Q: What does MACE-MPA-0 (machine-learned potential) give for Au substituting for Si in Fe5Si3 (P63/mcm) (1 in 12)?
A: The substitution energy is 3.00 eV.

Task: estimate the r2SCAN+D3(BJ) result for a Sb-for-Cd substitution in Mg2CdZnSe4 (P3m1) (site fraction 1/4).
Answer: substitution energy 3.03 eV

Q: What does WC give for a La-for-Sr substitution (next to 3 Au and 4 Cu) in Sr2AuCu (P21/m) (site fraction 1/16) (remark: doubtful: it includes the strain energy of another functional's geometry)?
A: The substitution energy is 0.19 eV.

Q: What does r2SCAN meta-GGA give for a Sc-for-Mg substitution in CsK3Mg2Pb2 (Pm) (site fraction 1/8)?
A: The substitution energy is 1.11 eV.

Task: estimate the vdW-DF2 result for a Ti-for-Ta substitution in TaRhAl2 (P4/mmm) (site fraction 1/8) (remark: doubtful: it includes the strain energy of another functional's geometry).
Answer: substitution energy -0.43 eV

Q: What does SevenNet-0 (machine-learned potential) give for an O-for-N substitution in Ti2InN (R3m) (site fraction 1/7)?
A: The substitution energy is -0.63 eV.

Q: What does DFT (PBEsol) give for Pt substituting for Rh in Rh2In9 (P21/c) (1 in 8)?
A: The substitution energy is 0.05 eV.

Task: estimate the HSE06 hybrid DFT result for Hf substituting for Ca (10-fold site) in Ca3SiO (Imma) (1 in 18) (remark: doubtful: it includes the strain energy of another functional's geometry).
Answer: substitution energy 2.21 eV

Q: What does DFT (PBEsol) give for a Si-for-Al substitution (5-fold site) in BaAl4 (I4/mmm) (-1.5% biaxial strain in the (001) plane, 1/20 doping)?
A: The substitution energy is -0.11 eV.

Q: What does DFT (PBEsol) give for Ti substituting for Al (next to 6 Al and 8 Ru) in Ru2Al3 (I4/mmm) (1 in 15)?
A: The substitution energy is -0.44 eV.

Q: What does MACE-MPA-0 (machine-learned potential) give for a Sn-for-Ge substitution (site 1 of 5) in VMo3Ge5Si3 (Pm) (site fraction 1/10)?
A: The substitution energy is 0.88 eV.

Q: What does optPBE-vdW give for a Zr-for-Y substitution (13-fold site) in MgY2 (P4/mmm) (site fraction 1/16)?
A: The substitution energy is 0.48 eV.

Task: estimate the DFT (PBEsol) result for a Ru-for-vanadium substitution in tetragonal spinel ZnV2O4 (site fraction 1/8).
Answer: substitution energy 3.83 eV

Task: estimate the r2SCAN meta-GGA result for an As-for-O substitution in La2OS2 (Ibam) (site fraction 1/6).
Answer: substitution energy 7.30 eV

Q: What does PET-OMAD-S (machine-learned potential) give for Cd substituting for Zn (6-fold site) in ZrNiZn3 (P-1) (1 in 18)?
A: The substitution energy is 0.39 eV.

Task: estimate the HSE06 hybrid DFT result for a vanadium-for-Ti substitution in dititanium carbide (I41/amd) (site fraction 1/16).
Answer: substitution energy 0.46 eV

Q: What does DFT (PBEsol) give for a N-for-O substitution (3-fold site) in LuBiO4 (C2/c) (site fraction 1/16)?
A: The substitution energy is 4.78 eV.

Task: estimate the DFT (PBEsol) result for Fe substituting for Co in CoAg4Al3 (Pmm2) (1 in 4).
Answer: substitution energy 0.36 eV

Task: estimate the HSE06 hybrid DFT result for Zn substituting for Ga in AuCu2GaTe4 (I-42m) (1 in 4).
Answer: substitution energy 0.57 eV

Task: estimate the SevenNet-l3i5 (machine-learned potential) result for Cl substituting for F (2-fold site) in Rb2TiF5 (P4/mmm) (1 in 20).
Answer: substitution energy 2.45 eV

Q: What does DFT (PBEsol) give for Sc substituting for Fe (next to 8 Fe) in D03 Fe3Ga (Fm-3m) (1 in 24)?
A: The substitution energy is -0.01 eV.

Q: What does SCAN+rVV10 give for B substituting for Ge in orthorhombic ZnGeN2 (Pna21) (1 in 8) (remark: doubtful: it includes the strain energy of another functional's geometry)?
A: The substitution energy is 0.98 eV.

Q: What does r2SCAN meta-GGA give for Sn substituting for Si in Ti2CSi (P63/mmc) (1 in 8)?
A: The substitution energy is 0.54 eV.

Task: estimate the r2SCAN+SOC result for a Mg-for-Sn substitution (next to 4 Au and 2 Sb) in AuSn3Sb2 (I4/mmm) (site fraction 1/15) (remark: doubtful: it includes the strain energy of another functional's geometry).
Answer: substitution energy -0.45 eV